crystal	system	method	remark	result
cleavage of the InClI–Cl bond in gas-phase InCl2I	-	ωB97M-V//ωB97X-D3(BJ)	not checked against measurements	BDE(0 K) 3.66 eV
Ge(100)-2×1 saturated with one OH and one H per dimer (OH groups aligned on one side of the row)	band of the bend of OH bonded to Ge (3 modes per cell) at the reacting site before the step O-H* + MoO2Cl2 → O-MoO2Cl* + HCl, 1.3 nm² supercell	r2SCAN+rVV10	-	intensity-weighted band centre (harmonic) 944 cm⁻¹; harmonic wavenumber after deuteration (H → D) 701 cm⁻¹